formula  system  functional  remark  zero-point vibrational energy (ZPVE) correction to the forward barrier height, with H [eV]  ZPE correction to the forward barrier (D) [eV]  zero-point energy correction to the reverse barrier for hydrogen [eV]  ZPE correction to the reverse activation energy (D) [eV]  ZPE correction to the reaction energy (H) [eV]  ZPE(final state) − ZPE(initial state), D isotope [eV]
C₃≡Si• defect near the nitrided SiO<sub>2</sub>/4H-SiC interface on the (0001) and (000-1) faces  0.7 Å into the 4H-SiC from interface 1, the Si face, (0001), of 4H-SiC against nitrided SiO2, total charge +1, reaction: Si-H → bare Si + H in a nearby bond  r2SCAN  one path at one site in one model; only H's modes are counted, with one too many at the saddle; the same calculation in HSE06 missed its lab check  0.029  0.020  0.008  0.006  0.021  0.015
an O vacancy near the interface of amorphous Al2O3 on bixbyite In2O3(001)  4.8 Å into the bixbyite In2O3 from interface 2, total charge 0, reaction: the O vacancy + H2 → 2 H on its cations  r2SCAN  one path at one site in one model; only H's modes are counted; not checked against measurements  -0.146  -0.103  -0.058  -0.041  -0.089  -0.063
N vacancy close to the Si(001)/Si<sub>2</sub>N<sub>2</sub>O interface  1.4 Å into the amorphous Si2N2O from interface 1, total charge +2, reaction: H in the N vacancy → the vacancy + H on a nearby anion  r2SCAN  one path at one site in one model; the products have a lower arrangement; only H's modes are counted; not checked against measurements  -0.071  -0.050  -0.177  -0.125  0.106  0.075
near-interface Si dangling bond with three N back-bonds at Si<sub>3</sub>N<sub>4</sub> on both polar faces of GaN  1.0 Å into the amorphous Si3N4 from interface 2, the N face, (000-1), of GaN against Si3N4, total charge 0, reaction: Si• + H2O → Si-OH + H  r2SCAN  one path at one site in one model; the released atom ends up bonded, not free; only H's modes are counted, with one too many at the saddle; not checked against measurements  -0.009  -0.006  -0.008  -0.006  0.000  0.000
an O vacancy near the interface of amorphous HfO2 on amorphous In3GaZn2O8  1.2 Å into the amorphous In3GaZn2O8 from interface 1, total charge +2, reaction: H in the O vacancy + H on a nearby anion → the vacancy + H2  r2SCAN  one path at one site in one model; the H2 is bound to the site; only H's modes are counted; not checked against measurements  -0.079  -0.056  -0.011  -0.008  -0.067  -0.048
a Si dangling bond (backed by one Ge, one O and one Si) near the interface of HfO2/SiO2 on Si0.75Ge0.25(001) strained to Si  0.6 Å into the Si0.75Ge0.25 from interface 1, the upper (001) face of Si0.75Ge0.25 against SiO2, total charge +1, reaction: Si-H + H on an anion → bare Si + H2  r2SCAN  one path at one site in one model; the reactants have a lower arrangement; only H's modes are counted, with one too many at the saddle; the same calculation in HSE06 missed its lab check  -0.101  -0.071  0.058  0.041  -0.159  -0.113
an O vacancy near the interface of amorphous SiO2 on amorphous InGaZnO4  6.4 Å into the amorphous InGaZnO4 from interface 1, total charge +1, reaction: H in the O vacancy → the vacancy + H on a nearby anion  r2SCAN  one path at one site in one model; only H's modes are counted; not checked against measurements  -0.055  -0.039  -0.183  -0.130  0.128  0.090
SiO<sub>2</sub> on Si<sub>0.5</sub>Ge<sub>0.5</sub>(001) with the in-plane lattice parameter of the Si<sub>0.5</sub>Ge<sub>0.5</sub> fixed to that of Si  Si dangling bond (backed by two Si and one Ge, a centre of the Pb family) near the interface, 0.9 Å into the Si0.5Ge0.5 from interface 1, total charge +1, reaction: Si-H + H in a bond of the channel → bare Si + H2  r2SCAN  one path at one site in one model; only H's modes are counted, with one too many at the saddle; the same calculation in HSE06 missed its lab check  -0.064  -0.045  -0.023  -0.017  -0.040  -0.029
nitrogen dangling bond backed by two silicon atoms in the vicinity of the interface between a nitrided SiO<sub>2</sub> film and (110)-oriented silicon  0.3 Å into the amorphous SiO2 from interface 2, total charge +1, reaction: among the atoms of N-H + H on an anion, a step that breaks Si-Si, Si-H, Si-H and N-H and forms Si-N, Si-Si and H-H  r2SCAN  one path at one site in one model; a more direct path may be much lower; more than one step, with one saddle converged; a lower spin state wasn't relaxed; only H's modes are counted, with one too many at the saddle; not checked against measurements  0.019  0.013  0.131  0.093  -0.113  -0.080
twofold-coordinated N with a dangling bond (bonded to two Si) near Si<sub>3</sub>N<sub>4</sub>/Al<sub>0.25</sub>Ga<sub>0.75</sub>N interfaces on polar Al<sub>0.25</sub>Ga<sub>0.75</sub>N faces  3.3 Å into the amorphous Si3N4 from interface 2, the N face, (000-1), of Al0.25Ga0.75N against Si3N4, total charge 0, reaction: N• + H2 → N-H + H  r2SCAN  one path at one site in one model; the released atom ends up bonded, not free; more than one step, with one saddle converged; the reactants have a lower arrangement; only H's modes are counted; not checked against measurements  -0.117  -0.083  -0.231  -0.164  0.115  0.081
an O vacancy near the interface of amorphous Al2O3 on amorphous InGaZnO4  0.2 Å into the amorphous InGaZnO4 from interface 1, total charge +2, reaction: H in the O vacancy + H on a nearby anion → the vacancy + H2  r2SCAN  one path at one site in one model; only H's modes are counted; not checked against measurements  -0.134  -0.095  -0.014  -0.010  -0.119  -0.084
Si(001)/Si<sub>4</sub>O<sub>5</sub>N<sub>2</sub> system  Si dangling bond (backed by three Si, a model of the Pb1 centre) near the interface, 1.0 Å into the Si from interface 2, total charge 0, reaction: Si• + H2O → Si-OH + H  r2SCAN  one path at one site in one model; the bonds that change differ from those named; the released atom ends up bonded, not free; only H's modes are counted; not checked against measurements  -0.210  -0.149  -0.090  -0.064  -0.120  -0.085
an O vacancy near the interface of amorphous HfO2 on amorphous InGa3Zn2O8  0.7 Å into the amorphous InGa3Zn2O8 from interface 1, total charge +2, reaction: H in the O vacancy + H on a nearby anion → the vacancy + H2  r2SCAN  one path at one site in one model; the H2 is bound to the site; the end is hardly a minimum; the reactants have a lower arrangement; only H's modes are counted, with one too many at the saddle; not checked against measurements  -0.080  -0.056  -0.017  -0.012  -0.063  -0.044
V_O near the SiO<sub>2</sub>/GaN interface on the polar faces of GaN  0.7 Å into the amorphous SiO2 from interface 1, the Ga face, (0001), of GaN against SiO2, total charge +1, reaction: H in the O vacancy → the vacancy + H on a nearby anion  r2SCAN  one path at one site in one model; only H's modes are counted; not checked against measurements  -0.059  -0.041  -0.136  -0.096  0.078  0.055
O vacancy near the interface of HfO<sub>2</sub>/SiO<sub>2</sub> on Si(001)  1.1 Å into the amorphous SiO2 from interface 1, the upper (001) face of Si against SiO2, total charge 0, reaction: Si-Si + HF → Si-F + H-Si  r2SCAN  one path at one site in one model; may include a change elsewhere in the stack; only H's modes are counted, with one too many at the saddle; not checked against measurements  -0.113  -0.080  -0.043  -0.031  -0.070  -0.049
O vacancy in the vicinity of the a-InGaZnO<sub>4</sub>/a-HfO<sub>2</sub> interface  2.6 Å into the amorphous InGaZnO4 from interface 2, total charge +2, reaction: H in the O vacancy + H on a nearby anion → the vacancy + H2  r2SCAN  one path at one site in one model; the end was held apart, and is no minimum; the H2 is bound to the site; a doubtful saddle; no saddle lies above both ends; only H's modes are counted; not checked against measurements  -0.086  -0.061  0.000  0.000  -0.086  -0.061
In dangling bond (back-bonded to two As and one O) near the HfO<sub>2</sub>/In-terminated InAs(001) interface  0.3 Å into the InAs from interface 1, the upper cation-terminated (001) face of InAs against HfO2, total charge 0, reaction: In-H → bare In + H in a nearby bond  r2SCAN  one path at one site in one model; the bonds that change differ from those named; only H's modes are counted, with one too many at the saddle; not checked against measurements  0.012  0.009  -0.008  -0.006  0.020  0.014
O dangling bond (backed by one Ge) near the interface of GeO2 on Ge(001)  5.0 Å into the amorphous GeO2 from interface 2, total charge 0, reaction: O-H → bare O + H on a nearby anion  r2SCAN  one path at one site in one model; only H's modes are counted; not checked against measurements  -0.114  -0.081  -0.129  -0.091  0.015  0.011
an N dangling bond (backed by three Si) near the interface of Si3N4 on Si(111)  5.2 Å into the amorphous Si3N4 from interface 1, total charge +1, reaction: N-H + H on an anion → bare N + H2  r2SCAN  one path at one site in one model; more than one step, with one saddle converged; only H's modes are counted; not checked against measurements  -0.248  -0.176  -0.041  -0.029  -0.207  -0.146
O vacancy in the vicinity of the a-InGaZn<sub>4</sub>O<sub>7</sub>/a-HfO<sub>2</sub> interface  1.8 Å into the amorphous HfO2 from interface 1, total charge +1, reaction: H in the O vacancy → the vacancy + H on a nearby anion  r2SCAN  one path at one site in one model; may include a change elsewhere in the stack; only H's modes are counted; not checked against measurements  -0.086  -0.061  -0.201  -0.142  0.114  0.081
O vacancy near the Al<sub>2</sub>O<sub>3</sub>/4H-SiC(0001) interface  0.8 Å into the amorphous Al2O3 from interface 1, the Si face, (0001), of 4H-SiC against Al2O3, total charge 0, reaction: the O vacancy + H2 → 2 H on its cations  r2SCAN  one path at one site in one model; only H's modes are counted; not checked against measurements  0.024  0.017  -0.037  -0.026  0.061  0.043
near-interface O vacancy in a-Al<sub>2</sub>O<sub>3</sub>/β-Ga<sub>2</sub>O<sub>3</sub>(-201)  1.1 Å into the amorphous Al2O3 from interface 1, total charge +2, reaction: H in the O vacancy + H on a nearby anion → the vacancy + H2  r2SCAN  one path at one site in one model; the reactants have a lower arrangement; the products have a lower arrangement; only H's modes are counted; not checked against measurements  -0.117  -0.083  -0.030  -0.021  -0.087  -0.062
Si dangling bond backed by two Si and one O near the SiO<sub>2</sub>/Si<sub>0.75</sub>Ge<sub>0.25</sub>(001) interface, with the Si<sub>0.75</sub>Ge<sub>0.25</sub> strained to Si  0.7 Å into the Si0.75Ge0.25 from interface 2, total charge +1, reaction: Si-H → bare Si + H in a nearby bond  r2SCAN  one path at one site in one model; only H's modes are counted; the same calculation in HSE06 missed its lab check  -0.075  -0.053  -0.046  -0.032  -0.029  -0.021
a regular Si-O bond near the interface of orthorhombic Hf0.5Zr0.5O2(100) on amorphous SiO2  0.6 Å into the amorphous SiO2 from interface 1, total charge 0, reaction: among the atoms of Si-O + H2O, a step that breaks Hf-O, Hf-O and O-H and forms Hf-O and O-H  r2SCAN  one path at one site in one model; a more direct path may be much lower; only H's modes are counted, with one too many at the saddle; not checked against measurements  -0.102  -0.072  -0.074  -0.053  -0.028  -0.020